- clean monoclinic HfO₂(001), ordered monolayer of the phosphonic acid C6H6F9O3P (R-PO(OH)2 → RPO3H* + H*, R = 1H,1H,2H,2H-perfluorohexyl, H* on a surface anion), 2-molecule cell, 2.53 molecules/nm²: rev-vdW-DF2 (remark: this kind of calculation missed its lab check; such tilts were far too large; protons moved, so the layer isn't quite the equation's product; includes a rearrangement of the surface) mean tilt of the tails from the surface normal 58.5 degrees
- uncoated rutile-phase TiO₂(110), ordered monolayer of the carboxylic acid C11H5F17O2 (R-COOH → RCOO* + H*, R = 1H,1H,2H,2H-perfluorodecyl, H* on a surface anion), 2-molecule cell, 3.49 molecules/nm²: rev-vdW-DF2 (remark: this kind of calculation missed its lab check; sensitive to the slab's thickness; such tilts were far too large; protons moved, so the layer isn't quite the equation's product) mean tilt of the tails from the surface normal 20.5 degrees
- bare Ni(111), ordered monolayer of the thiol C12H10S (R-SH → RS* + ½ H2, R = biphenyl-4-yl), 4.81 molecules per nm², 2 per cell: rev-vdW-DF2 (remark: this kind of calculation missed its lab check; such tilts were far too large) mean tilt of the tails from the surface normal 16 degrees
- clean GaN(101̄0) surface, ordered monolayer of the thiol C6H6S (R-SH → RS* + H*, R = phenyl, H* on a surface anion), 2-molecule cell, 4.06 molecules/nm²: rev-vdW-DF2 (remark: this kind of calculation missed its lab check; such tilts were far too large) mean tilt of the tails from the surface normal 40 degrees
- bare Cu(110), ordered monolayer of the carboxylic acid C13H26O2 (R-COOH → RCOO* + ½ H2, R = dodecyl), 4.46 molecules per nm², 2 per cell: rev-vdW-DF2 (remark: this kind of calculation missed its lab check; such tilts were far too large) mean tilt of the tails from the surface normal 38 degrees
- pristine tetragonal W₂N (001), isostructural with β-Mo₂N, ordered monolayer of the amine C18H39N (R-NH2 → RNH2*, R = octadecyl), 2-molecule cell, 3.64 molecules/nm²: rev-vdW-DF2 (remark: this kind of calculation missed its lab check; such tilts were far too large) mean tilt of the tails from the surface normal 52 degrees
- clean molybdenum (110) surface, ordered monolayer of the carboxylic acid C12H25NO2 (R-COOH → RCOO* + ½ H2, R = 11-aminoundecyl), 2-molecule cell, 4.09 molecules/nm²: rev-vdW-DF2 (remark: this kind of calculation missed its lab check; such tilts were far too large; a carboxylate has bent over, and binds through its carbon too) mean tilt of the tails from the surface normal 47 degrees
- clean θ-TaN(0001) (Ta-terminated), ordered monolayer of the thiol C10H5F17S (R-SH → RS* + ½ H2, R = 1H,1H,2H,2H-perfluorodecyl), 2-molecule cell, 3.84 molecules/nm²: rev-vdW-DF2 (remark: this kind of calculation missed its lab check; such tilts were far too large) mean tilt of the tails from the surface normal 21 degrees
- clean RuAl(110) surface, ordered monolayer of the carboxylic acid C13H23F3O2 (R-COOH → RCOO* + ½ H2, R = 12,12,12-trifluorododecyl), 2-molecule cell, 3.19 molecules/nm²: rev-vdW-DF2 (remark: this kind of calculation missed its lab check; r2SCAN+rVV10's magnetism here may be an artefact; such tilts were far too large) mean tilt of the tails from the surface normal 55.5 degrees
- pristine (101̄0) surface of wurtzite ZnO, ordered monolayer of the carboxylic acid C8H8O2 (R-COOH → RCOO* + H*, R = benzyl, H* on a surface anion), 2-molecule cell, 3.98 molecules/nm²: rev-vdW-DF2 (remark: this kind of calculation missed its lab check; such tilts were far too large) mean tilt of the tails from the surface normal 51.5 degrees
- uncoated rutile-phase SnO₂(110), ordered monolayer of the alcohol C10H5F17O (R-OH → RO* + H*, R = 1H,1H,2H,2H-perfluorodecyl, H* on a surface anion), 2-molecule cell, 3.11 molecules/nm²: rev-vdW-DF2 (remark: this kind of calculation missed its lab check; sensitive to the slab's thickness; such tilts were far too large) mean tilt of the tails from the surface normal 42 degrees
- Si(111), with one OH on each top Si atom, ordered monolayer of the silanetriol C12H28O3Si (O-H* + R-Si(OH)3 → O-Si(OH)2R* + H2O, R = dodecyl), 2-molecule cell, 3.91 molecules/nm²: rev-vdW-DF2 (remark: this kind of calculation missed its lab check; such tilts were far too large; the silanes aren't cross-linked) mean tilt of the tails from the surface normal 47.5 degrees
- clean iridium (111) surface, ordered monolayer of the phosphonic acid C11H25O3P (R-PO(OH)2 → RPO3H* + ½ H2, R = undecyl), 2-molecule cell, 4.49 molecules/nm²: rev-vdW-DF2 (remark: this kind of calculation missed its lab check; such tilts were far too large) mean tilt of the tails from the surface normal 36.5 degrees
- clean monoclinic ZrO₂(001), ordered monolayer of the alcohol C10H5F17O (R-OH → RO* + H*, R = 1H,1H,2H,2H-perfluorodecyl, H* on a surface anion), 2-molecule cell, 2.48 molecules/nm²: rev-vdW-DF2 (remark: this kind of calculation missed its lab check; such tilts were far too large) mean tilt of the tails from the surface normal 52 degrees
- bare tetragonal SrTiO3(001), SrO-ended, ordered monolayer of the amine C6H7N (R-NH2 → RNH2*, R = phenyl), 3-molecule cell, 4.95 molecules/nm²: rev-vdW-DF2 (remark: this kind of calculation missed its lab check; such tilts were far too large; protons moved, so the layer isn't quite the equation's product) mean tilt of the tails from the surface normal 31.3 degrees
- uncoated rutile-phase GeO₂(110), ordered monolayer of the alcohol C4H10O (R-OH → RO* + H*, R = butyl, H* on a surface anion), 2-molecule cell, 3.74 molecules/nm²: rev-vdW-DF2 (remark: this kind of calculation missed its lab check; sensitive to the slab's thickness; such tilts were far too large; protons moved, so the layer isn't quite the equation's product) mean tilt of the tails from the surface normal 51.5 degrees
- alpha-phase Al₂O₃ with a clean exposed (0001) plane, ordered monolayer of the phosphonic acid C6H2F5O3P (R-PO(OH)2 → RPO3H* + H*, R = pentafluorophenyl, H* on a surface anion), 2-molecule cell, 2.04 molecules/nm²: rev-vdW-DF2 (remark: this kind of calculation missed its lab check; such tilts were far too large; protons moved, so the layer isn't quite the equation's product; includes a rearrangement of the surface) mean tilt of the tails from the surface normal 7 degrees
- clean ZrN(100) surface, ordered monolayer of the phosphonic acid C6H7O3P (R-PO(OH)2 → RPO3H* + ½ H2, R = phenyl), 2-molecule cell, 4.77 molecules/nm²: rev-vdW-DF2 (remark: this kind of calculation missed its lab check; such tilts were far too large) mean tilt of the tails from the surface normal 28 degrees
- clean cobalt (0001) surface, ordered monolayer of the carboxylic acid C12H24O3 (R-COOH → RCOO* + ½ H2, R = 11-hydroxyundecyl), 2-molecule cell, 5.44 molecules/nm²: rev-vdW-DF2 (remark: this kind of calculation missed its lab check; such tilts were far too large) mean tilt of the tails from the surface normal 18 degrees
- clean rhodium (111) surface, ordered monolayer of the alcohol C4H10O (R-OH → RO* + ½ H2, R = butyl), 2-molecule cell, 4.6 molecules/nm²: rev-vdW-DF2 (remark: this kind of calculation missed its lab check; such tilts were far too large) mean tilt of the tails from the surface normal 37.5 degrees
- clean TiN(100) surface, ordered monolayer of the thiol C11H22S (R-SH → RS* + ½ H2, R = undec-10-enyl), 2-molecule cell, 4.48 molecules/nm²: rev-vdW-DF2 (remark: this kind of calculation missed its lab check; such tilts were far too large) mean tilt of the tails from the surface normal 35.5 degrees
- clean silver (111) surface, ordered monolayer of the carboxylic acid C12H22O2 (R-COOH → RCOO* + ½ H2, R = undec-10-enyl), 2-molecule cell, 5.56 molecules/nm²: rev-vdW-DF2 (remark: this kind of calculation missed its lab check; such tilts were far too large) mean tilt of the tails from the surface normal 28 degrees